Calculated properties

Calculations on the Ba-Zn compound Ba₄Zn₃ (I4/mmm) with r2SCAN+rVV10 yield an interband ε2 (0.5 eV) of 53, an interband ε2 (0.75 eV) of 39, an interband ε2 (1 eV) of 29, an interband ε2 (1.25 eV) of 22, an interband ε2 (1.5 eV) of 17 and an interband ε2 (2 eV) of 11.
Calculations on Ag2AuZn5 (I4/mmm) with r2SCAN yield a states at the Fermi level of 0.23 per eV per atom.